DFT results

Formula & System & Theory & Remark & log10 of the net turnover frequency in s⁻¹ at 150 °C, neglecting competing reactions & log10 of the net turnover frequency in s⁻¹ at 250 °C, neglecting competing reactions & log10 of the net turnover frequency in s⁻¹ at 350 °C, neglecting competing reactions \\
\hline
amorphous SiO$_2$ with 4.1 OH/nm² & reaction O-[C5H13O2Si]* + HfCp2Me2 → O-Hf(C5H5)2Me* + [C5H13O2Si]Me (HfCp2Me2 = bis(cyclopentadienyl)dimethylhafnium) at a full inhibitor layer of trimethoxy(propyl)silane (bound by Si(nPr)(OMe)3 + H* → SiC5H13O2* + CH4O; 2.8 per nm²), less one molecule per cell,, 1.45 nm² periodic slab, gas held at 10 Pa & transition-state theory on HSE06-D3(BJ)//r2SCAN+rVV10 & not checked against measurements; a higher saddle may lie on the way; from a constrained structure, not a true saddle; one patch of a glass that a learned potential made; the slab has a lower form; with estimated vibrations & -24.3 & -20.3 & -17.5 \\